Calculated properties

Formula & Space group & Theory & Remark & Formation energy referenced to the Cmc21 phases of Cu$_{2}$SnSSe$_{2}$ and Cu$_{2}$SnSTe$_{2}$ [meV/atom] \\
\hline
Cu4Sn2S2TeSe3 & P1 & LDA & doubtful: it includes the strain energy of another functional's geometry & 5.070 \\